Calculations on SrCaCu2H6 (C2/c) with r2SCAN shifted to the HSE06 gap yield a theoretical E_onset − Eg of 0.21 eV, a photon energy at which the direct absorption coefficient reaches 10 μm⁻¹ of 3.15 eV, an α_dir(589 nm) of 0.00 per μm and a theoretical maximum power conversion efficiency of a 0.5 μm thick solar cell from direct absorption of 14.5 %.

Calculations on AgTiO3 (P-1) with r2SCAN shifted to the HSE06 gap yield a theoretical E_onset − Eg of 0.06 eV, a photon energy at which the direct absorption coefficient reaches 10 μm⁻¹ of 1.37 eV, an α_dir(589 nm) of 13 per μm and a theoretical maximum power conversion efficiency of a 0.5 μm thick solar cell from direct absorption of 31.0 %.

With r2SCAN shifted to the HSE06 gap, we obtain for Ca2FeN2 (C2/m) a theoretical E_onset − Eg of 0.35 eV, a photon energy at which the direct absorption coefficient reaches 10 μm⁻¹ of 2.26 eV, an α_dir(589 nm) of 4.3 per μm and a theoretical maximum power conversion efficiency of a 0.5 μm thick solar cell from direct absorption of 21.2 %.

Calculations on BaAuScTe3 (P2_1/m) with r2SCAN+rVV10 shifted to the HSE06 gap yield a theoretical E_onset − Eg of 0.32 eV, a photon energy at which the direct absorption coefficient reaches 10 μm⁻¹ of 2.12 eV, an α_dir(589 nm) of 9.4 per μm and a theoretical maximum power conversion efficiency of a 0.5 μm thick solar cell from direct absorption of 16.1 %.

Calculations on Tl4ICl3 (Cmmm) with r2SCAN+rVV10 shifted to the HSE06 gap yield a theoretical E_onset − Eg of 0.35 eV, a photon energy at which the direct absorption coefficient reaches 10 μm⁻¹ of 3.82 eV, an α_dir(589 nm) of 0.00 per μm and a theoretical maximum power conversion efficiency of a 0.5 μm thick solar cell from direct absorption of 5.5 %.

Calculations on K2TlNpO5 (Immm) with r2SCAN shifted to the HSE06 gap+SOC yield a theoretical E_onset − Eg of 0.33 eV, a photon energy at which the direct absorption coefficient reaches 10 μm⁻¹ of 3.96 eV, an α_dir(589 nm) of 0.00 per μm and a theoretical maximum power conversion efficiency of a 0.5 μm thick solar cell from direct absorption of 8.0 %.

With r2SCAN+U shifted to the HSE06 gap, we obtain for Cu2Ti3W(PO4)6 (P1) a theoretical E_onset − Eg of 0.06 eV, a photon energy at which the direct absorption coefficient reaches 10 μm⁻¹ of 2.02 eV, an α_dir(589 nm) of 10 per μm and a theoretical maximum power conversion efficiency of a 0.5 μm thick solar cell from direct absorption of 27.3 %.

Calculations on SrAg2HgBr6 (R3) with r2SCAN+rVV10 shifted to the HSE06 gap yield a theoretical E_onset − Eg of 0.48 eV, a photon energy at which the direct absorption coefficient reaches 10 μm⁻¹ of 3.47 eV, an α_dir(589 nm) of 0.00 per μm and a theoretical maximum power conversion efficiency of a 0.5 μm thick solar cell from direct absorption of 11.6 %.

Calculations on Cs2NiI4 (Cmmm) with r2SCAN+U+rVV10 shifted to the HSE06 gap yield a theoretical E_onset − Eg of 0.12 eV, a photon energy at which the direct absorption coefficient reaches 10 μm⁻¹ of 2.34 eV, an α_dir(589 nm) of 0.00 per μm and a theoretical maximum power conversion efficiency of a 0.5 μm thick solar cell from direct absorption of 16.1 %.

With r2SCAN+rVV10 shifted to the HSE06 gap, we obtain for KGdSe4 (P4/nbm) a theoretical E_onset − Eg of 1.03 eV, a photon energy at which the direct absorption coefficient reaches 10 μm⁻¹ of 2.72 eV, an α_dir(589 nm) of 0.00 per μm and a theoretical maximum power conversion efficiency of a 0.5 μm thick solar cell from direct absorption of 7.8 %.

With r2SCAN shifted to the HSE06 gap, we obtain for NaNbN2 (R-3m) a theoretical E_onset − Eg of 0.31 eV, a photon energy at which the direct absorption coefficient reaches 10 μm⁻¹ of 2.27 eV, an α_dir(589 nm) of 0.00 per μm and a theoretical maximum power conversion efficiency of a 0.5 μm thick solar cell from direct absorption of 15.1 %.

With r2SCAN+rVV10 shifted to the HSE06 gap, we obtain for Ge3AsP2 (C2/m) a theoretical E_onset − Eg of 0.47 eV, a photon energy at which the direct absorption coefficient reaches 10 μm⁻¹ of 2.40 eV, an α_dir(589 nm) of 6.2 per μm and a theoretical maximum power conversion efficiency of a 0.5 μm thick solar cell from direct absorption of 21.2 %.

Calculations on CsBiMgTe3 (P2_1/m) with r2SCAN shifted to the HSE06 gap+SOC yield a theoretical E_onset − Eg of 0.16 eV, a photon energy at which the direct absorption coefficient reaches 10 μm⁻¹ of 1.64 eV, an α_dir(589 nm) of 15 per μm and a theoretical maximum power conversion efficiency of a 0.5 μm thick solar cell from direct absorption of 28.3 %.

Calculations on AcCuZr2N4 (Cmcm) with r2SCAN shifted to the HSE06 gap yield a theoretical E_onset − Eg of 0.08 eV, a photon energy at which the direct absorption coefficient reaches 10 μm⁻¹ of 1.62 eV, an α_dir(589 nm) of 7.4 per μm and a theoretical maximum power conversion efficiency of a 0.5 μm thick solar cell from direct absorption of 25.0 %.

Calculations on TlMoH2Cl8 (P-1) with r2SCAN+U+rVV10 shifted to the HSE06 gap yield a theoretical E_onset − Eg of 0.25 eV, a photon energy at which the direct absorption coefficient reaches 10 μm⁻¹ of 2.25 eV, an α_dir(589 nm) of 6.2 per μm and a theoretical maximum power conversion efficiency of a 0.5 μm thick solar cell from direct absorption of 23.2 %.

Calculations on SrPtRhO6 (P312) with r2SCAN shifted to the HSE06 gap yield a theoretical E_onset − Eg of 0.13 eV, a photon energy at which the direct absorption coefficient reaches 10 μm⁻¹ of 0.92 eV, an α_dir(589 nm) of 7.7 per μm and a theoretical maximum power conversion efficiency of a 0.5 μm thick solar cell from direct absorption of 16.7 %.

With r2SCAN shifted to the HSE06 gap+SOC, we obtain for BaBiBS4 (P21/m) a theoretical E_onset − Eg of 0.09 eV, a photon energy at which the direct absorption coefficient reaches 10 μm⁻¹ of 2.46 eV, an α_dir(589 nm) of 0.00 per μm and a theoretical maximum power conversion efficiency of a 0.5 μm thick solar cell from direct absorption of 16.6 %.

With r2SCAN+rVV10 shifted to the HSE06 gap, we obtain for C5H9N3S (P-1) a theoretical E_onset − Eg of 0.12 eV, a photon energy at which the direct absorption coefficient reaches 10 μm⁻¹ of 3.62 eV, an α_dir(589 nm) of 0.00 per μm and a theoretical maximum power conversion efficiency of a 0.5 μm thick solar cell from direct absorption of 0.8 %.

Calculations on TlCaVBr6 (C2/c) with r2SCAN+U+rVV10 shifted to the HSE06 gap yield a theoretical E_onset − Eg of 0.25 eV, a photon energy at which the direct absorption coefficient reaches 10 μm⁻¹ of 3.72 eV, an α_dir(589 nm) of 0.098 per μm and a theoretical maximum power conversion efficiency of a 0.5 μm thick solar cell from direct absorption of 15.9 %.

Calculations on HgSeCl (P-1) with r2SCAN+rVV10 shifted to the HSE06 gap yield a theoretical E_onset − Eg of 0.24 eV, a photon energy at which the direct absorption coefficient reaches 10 μm⁻¹ of 2.53 eV, an α_dir(589 nm) of 5.7 per μm and a theoretical maximum power conversion efficiency of a 0.5 μm thick solar cell from direct absorption of 24.5 %.

With r2SCAN+rVV10 shifted to the HSE06 gap, we obtain for OsBr4 (Pbca) a theoretical E_onset − Eg of 0.02 eV, a photon energy at which the direct absorption coefficient reaches 10 μm⁻¹ of 1.05 eV, an α_dir(589 nm) of 19 per μm and a theoretical maximum power conversion efficiency of a 0.5 μm thick solar cell from direct absorption of 30.5 %.

Calculations on BaEuAl4O8 (P-31m) with r2SCAN shifted to the HSE06 gap yield a theoretical E_onset − Eg of 1.04 eV, a photon energy at which the direct absorption coefficient reaches 10 μm⁻¹ of 4.32 eV, an α_dir(589 nm) of 0.00 per μm and a theoretical maximum power conversion efficiency of a 0.5 μm thick solar cell from direct absorption of 2.6 %.

Calculations on IrSe2F (R3m) with r2SCAN shifted to the HSE06 gap+SOC yield a theoretical E_onset − Eg of 0.27 eV, a photon energy at which the direct absorption coefficient reaches 10 μm⁻¹ of 2.44 eV, an α_dir(589 nm) of 0.00 per μm and a theoretical maximum power conversion efficiency of a 0.5 μm thick solar cell from direct absorption of 15.0 %.

Calculations on PdTiO4 (I4_1md) with r2SCAN shifted to the HSE06 gap yield a theoretical E_onset − Eg of 0.40 eV, a photon energy at which the direct absorption coefficient reaches 10 μm⁻¹ of 2.81 eV, an α_dir(589 nm) of 0.00 per μm and a theoretical maximum power conversion efficiency of a 0.5 μm thick solar cell from direct absorption of 11.1 %.